tetragonal MnFeSe2 (P-4m2), constrained to the MnFeS2 lattice
functional: HSE06 hybrid DFT
density of states within about 0.2 eV of the Fermi level: 0.251 states/eV per atom
spin polarisation near the Fermi level: 99.32 %
largest spin moment on one atom: 4.010 μB

orthorhombic TaMoAu2 (Pmmm)
functional: DFT (PBEsol)
remark: without LO-TO splitting
highest zone-center phonon frequency: 205 cm-1